DFT results

Ba2HfO4 [No. 139]
functional: r²SCAN
static dielectric constant: 29

Sr3Hf3O6(BO3)2 [No. 189]
functional: r²SCAN
static dielectric constant: 19

NbSiO3(PO4) [No. 4]
functional: r²SCAN
static dielectric constant: 7

KNaBe2F6 [No. 1]
functional: r2SCAN+rVV10
static dielectric constant: 6